hybrid DFT (HSE06) predicts that the La4Sn3Y (100) surface (space group #140) (12.4 Å film) (remark: doubtful: it includes the strain energy of another functional's geometry) has a surface energy of 0.94 J/m2. MGGAC gives substitutional phosphorus on the selenium site (P_{Se}) (site 2 of 4) in Se12Ta7 (space group #12) (1 in 24) a density of states within about 0.4 eV of the Fermi level of 0.486 states/eV per atom. DFT (PBEsol) predicts that substitutional gallium on the tin site (Ga_{Sn}) in O6SnSr4 (space group #167) (1 in 4) has a net spin moment of the cell of 0.999 μB and a largest spin moment on one atom of 0.087 μB. In experiments on bulk CdCu2S4Si (orthorhombic, Pmn21), the band gap is 2.45 eV. HISS gives the CdCu2S4Si (100) surface (space group #121) (10.8 Å film) a calculated band gap of 2.43 eV. optPBE-vdW predicts that Y2Ir2O7 (space group Fd-3m) has a density of states within about 0.4 eV of the Fermi level of 0.434 states/eV per atom. DFT (r2SCAN) gives substitutional phosphorus on the oxygen site (P_{O}) in zircon lutetium orthovanadate (1 in 24) a substitution energy of 7.12 eV. rev-vdW-DF2 gives the AlBiO4 (100) surface (space group #65) (13.0 Å film) (remark: doubtful: it includes the strain energy of another functional's geometry) a surface energy of 1.50 J/m2. MACE-MPA-0 (machine-learned potential) predicts that a neutral missing aluminum atom (v_{Al}) (8-fold site) in Al3CoRu2 (space group #123) (24-atom cell, from the pure elements) has a defect formation energy of 3.82 eV. DFT (PBEsol) predicts that BaCo2Ge2 (space group #139) has a calculated band gap of 0.00 eV. r2SCAN+SOC gives the (100) surface of SrZnBiSb (space group I4/mmm) (9.0 Å film) (remark: doubtful: it includes the strain energy of another functional's geometry) a surface energy of 0.46 J/m2. SevenNet-l3i5 (machine-learned potential) predicts that CdHg2S3SeZn (space group #6) has a volume of 25.9 Å³/atom. hybrid DFT (HSE06) predicts that a neutral Ni vacancy (7-fold site) in Ca3Pt2Ni7 (space group R-3m) (36-atom cell, from the pure elements) (remark: doubtful: it includes the strain energy of another functional's geometry) has a defect formation energy of 1.24 eV. DFT (LDA) gives the Cd4PbTe5 (100) surface (space group #44) (9.2 Å film) (remark: doubtful: it includes the strain energy of another functional's geometry) a surface energy of 0.31 J/m2. DFT (PBEsol) predicts that a (001) slab of dibarium silicide (Ba2Si) (space group #62) (14.9 Å film) has an ionization energy of 2.07 eV. DFT (PBEsol) gives NbRu5Si4 (space group P4/mmm) (remark: without LO-TO splitting) a top optical phonon of 458 cm-1. DFT (r2SCAN) predicts that substitutional hydrogen on the oxygen site (H_{O}) (1-fold site) in alpha-vanadium pentoxide (10% H) has a lattice constant a of 3.600 Å, a lattice constant b of 11.66 Å and a change in volume per atom of -4.249 %. DFT (LDA) predicts that substitutional lead on the antimony site (Pb_{Sb}) (3-fold site) in Sb4Te7Y (space group #164) (1 in 12) (remark: doubtful: it includes the strain energy of another functional's geometry) has a substitution energy of -1.11 eV. DFT (r2SCAN) predicts that the BiInPd2Ti2 (110) surface (space group #122) (4.4 Å film) has an ionization energy of 4.09 eV. DFT (r2SCAN) predicts that KLi2As (space group Pmmn) has a bulk modulus of 22 GPa. DFT (r2SCAN) predicts that substitutional aluminum on the vanadium site (Al_{V}) in kagome-staircase nickel orthovanadate (1 in 4) has a lattice constant a of 5.757 Å, a lattice constant b of 11.27 Å, a lattice constant c of 8.205 Å, a mean distance from the doped site to its 4 nearest neighbours of 1.803 Å and a change in volume per atom of -2.766 %. hybrid DFT (HSE06) gives substitutional silicon on the manganese site (Si_{Mn}) in MnPt (space group #123) (1 in 16) (remark: not the ground state) a density of states within about 0.4 eV of the Fermi level of 0.209 states/eV per atom, a spin polarisation near the Fermi level of -4.21 %, a net spin moment of the cell of 68.8 μB and a largest spin moment on one atom of 4.315 μB. DFT (PBEsol) gives AlCr5 (space group #65) (remark: doubtful) a longitudinal speed of sound in a polycrystal of 7.041 km/s, a transverse speed of sound in a polycrystal of 4.162 km/s and an elastic Debye temperature of 601.4 K. DFT (r2SCAN) gives substitutional palladium on the tin site (Pd_{Sn}) in CZTSe (Cu2ZnSnSe4) (space group #121) (1 in 4) a calculated gap between filled and empty levels of 0.000 eV. hybrid DFT (HSE06) predicts that the Cs3K2RbSb2 (11-20) surface (space group #156) (9.2 Å film) (remark: doubtful: it includes the strain energy of another functional's geometry) has a surface energy of 0.23 J/m2.